Simulation summary

According to revPBE, CP₂Ta₃ (R32) (remark: doubtful: it includes the strain energy of another functional's geometry) has an alloy formation enthalpy from the P6̄m2 parent compounds TaP and TaC of 177.4 meV/atom.